{"formula": "Nb3TiO8", "sg": "C222", "xc": "DFT (PBEsol)", "average DOS within approximately ±0.4 eV of the Fermi level [states/eV per atom]": 0.368}
{"formula": "SnSi5C4Ge2", "sg": "P3m1", "xc": "DFT (LDA)", "average DOS within approximately ±0.4 eV of the Fermi level [states/eV per atom]": 0.169}
{"formula": "Nb2WMoO8", "sg": "C2/m", "case": "(100) plane strained biaxially by +1.6%", "xc": "DFT (PBE)", "average DOS within approximately ±0.4 eV of the Fermi level [states/eV per atom]": 0.462, "spin polarization near EF [%]": -4.72, "largest local magnetic moment (spin contribution) [Bohr magnetons]": 0.655, "E(ε) − E(0) [meV/atom]": 4.477, "average of the two in-plane principal stresses (tension taken as positive) [GPa]": 3.829}
{"formula": "LaFe4P12", "sg": "Im-3", "case": "+2.25% (001) biaxial strain, out-of-plane dimension fixed", "xc": "DFT (PBEsol)", "remark": "doubtful", "average DOS within approximately ±0.4 eV of the Fermi level [states/eV per atom]": 0.306}
{"formula": "Sn4S3SeTe4", "sg": "P3m1", "xc": "PBE+D3(BJ)", "remark": "doubtful: the average over energy may be far from the value at the Fermi level itself, and can even change the other way", "average DOS within approximately ±0.4 eV of the Fermi level [states/eV per atom]": 0.394}
{"formula": "Ca3Cu2O4Cl2", "sg": "I4/mmm", "xc": "rev-vdW-DF2", "average DOS within approximately ±0.4 eV of the Fermi level [states/eV per atom]": 0.151}
{"formula": "Pt4S3Se3Te2", "sg": "Pm", "case": "uniaxial strain ∥ [010]: +1.6%", "xc": "DFT (PBE)", "average DOS within approximately ±0.4 eV of the Fermi level [states/eV per atom]": 0.234}
{"formula": "Cr2Te3", "sg": "P-31c", "case": "(0001) plane strained biaxially by +2%", "xc": "DFT (PBEsol)", "remark": "doubtful: the average over energy may be far from the value at the Fermi level itself, and can even change the other way", "average DOS within approximately ±0.4 eV of the Fermi level [states/eV per atom]": 0.405}
{"formula": "W2MoVS8", "sg": "Pmm2", "xc": "PBE+rVV10L", "average DOS within approximately ±0.4 eV of the Fermi level [states/eV per atom]": 0.237}
{"formula": "V4AlC3 MAX phase", "case": "(0001) plane strained biaxially by +3%", "xc": "LAK", "average DOS within approximately ±0.4 eV of the Fermi level [states/eV per atom]": 0.478}
{"formula": "Hf3CN2", "sg": "Fmmm", "xc": "DFT (PBE)", "average DOS within approximately ±0.4 eV of the Fermi level [states/eV per atom]": 0.224}
{"formula": "Pd5Al3", "sg": "Pbam", "case": "+1.5% biaxial strain in the (010) plane", "xc": "DFT (PBEsol)", "average DOS within approximately ±0.4 eV of the Fermi level [states/eV per atom]": 0.331, "E(ε) − E(0) [meV/atom]": 5.352, "average of the two in-plane principal stresses (tension taken as positive) [GPa]": 3.807}
{"formula": "Au3Ag4In5", "sg": "Cm", "case": "-2.25% (010) biaxial strain, out-of-plane dimension fixed", "xc": "optB88-vdW", "average DOS within approximately ±0.4 eV of the Fermi level [states/eV per atom]": 0.296, "average of the two in-plane principal stresses (tension taken as positive) [GPa]": -4.229}
{"formula": "ThReB4", "sg": "Cmmm", "xc": "TPSS", "average DOS within approximately ±0.4 eV of the Fermi level [states/eV per atom]": 0.259}
{"formula": "Sn2GeSi3As8", "sg": "Pm", "xc": "DFT (PBEsol)", "average DOS within approximately ±0.4 eV of the Fermi level [states/eV per atom]": 0.276}
{"formula": "Ta3AlC2", "sg": "P63/mmc", "case": "(0001) plane strained biaxially by -0.75%", "xc": "DFT (PBE)", "average DOS within approximately ±0.4 eV of the Fermi level [states/eV per atom]": 0.184, "E(ε) − E(0) [meV/atom]": 2.337, "average of the two in-plane principal stresses (tension taken as positive) [GPa]": -3.805}
{"formula": "HfTi2V3N6", "sg": "C2/m", "case": "+1% uniaxial strain along [001]", "xc": "DFT (LDA)", "average DOS within approximately ±0.4 eV of the Fermi level [states/eV per atom]": 0.570}
{"formula": "ReMoO6", "sg": "Imma", "case": "at 4.5 GPa", "xc": "rev-vdW-DF2", "average DOS within approximately ±0.4 eV of the Fermi level [states/eV per atom]": 0.162}
{"formula": "HfZr2TiN4", "sg": "Cmmm", "xc": "DFT (LDA)", "average DOS within approximately ±0.4 eV of the Fermi level [states/eV per atom]": 0.372}
{"formula": "LaRu4P12", "sg": "Im-3", "case": "-1.5% (001) biaxial strain, out-of-plane dimension fixed", "xc": "DFT (PBEsol)", "average DOS within approximately ±0.4 eV of the Fermi level [states/eV per atom]": 0.162, "E(ε) − E(0) [meV/atom]": 9.830, "average of the two in-plane principal stresses (tension taken as positive) [GPa]": -6.890}
{"formula": "NaFeMnO4", "sg": "Imma", "case": "uniaxial strain ∥ [001]: +1.5%", "xc": "DFT (PBEsol)", "average DOS within approximately ±0.4 eV of the Fermi level [states/eV per atom]": 0.346, "spin polarization near EF [%]": -10.70, "largest local magnetic moment (spin contribution) [Bohr magnetons]": 3.821}
{"formula": "Cd3S2Se", "sg": "P2/m", "xc": "DFT (LDA)", "remark": "doubtful", "average DOS within approximately ±0.4 eV of the Fermi level [states/eV per atom]": 0.135}
{"formula": "Ru2CoPdSi8", "sg": "R3m", "case": "at p = 6 GPa", "xc": "DFT (PBEsol)", "average DOS within approximately ±0.4 eV of the Fermi level [states/eV per atom]": 0.344}
{"formula": "CrTi6C4Nb", "sg": "P-6m2", "xc": "DFT (PBE)", "average DOS within approximately ±0.4 eV of the Fermi level [states/eV per atom]": 0.588, "spin polarization near EF [%]": 3.50, "largest local magnetic moment (spin contribution) [Bohr magnetons]": 2.452}